Computed values

diamond cubic Si (Fd-3m), Nb on Si's site, charge -1, spin 1, about Td symmetry, nucleus: Nb with 4 Si at 2.50 Å, part of the defect and with the most spin
functional: PBEsol on HSE06 geometries
Voronoi atomic spin population ρ: 1.122 electrons

4H-SiC (P63mc), F on C's site, 4H polytype, charge 0, spin 1/2, on the quasi-cubic site of C, about Cs symmetry, nucleus: Si with 4 C at 1.89 to 1.90 Å, 2.65 Å from the atom with the most spin, mean of 2 alike
functional: PBEsol on HSE06 geometries
Voronoi atomic spin population ρ: 0.059 electrons

monoclinic HfO2 (P21/c), Au on Hf's site, charge 0, spin 1/2, about C1 symmetry, nucleus: Hf with 7 O at 2.07 to 2.16 Å, 2.07 Å from the atom with the most spin
functional: HSE06
remark: this charge is never the stable one
Voronoi atomic spin population ρ: -0.017 electrons
spin-up minus spin-down s occupation in the atom's PAW sphere: -0.001 electrons
p-orbital spin population in the atom's PAW sphere: -0.001 electrons
atomic d spin population ρ_d (PAW sphere): -0.017 electrons

low quartz (silica), As-for-Si substitution (As_Si), charge 0, spin 1/2, about C2 symmetry, nucleus: Si with 4 O at 1.61 to 1.62 Å, 3.09 Å from the atom with the most spin, mean of 2 alike
functional: HSE06
remark: this charge is never the stable one
Voronoi atomic spin population ρ: 0.004 electrons
p-orbital spin population in the atom's PAW sphere: 0.001 electrons
atomic d spin population ρ_d (PAW sphere): 0.003 electrons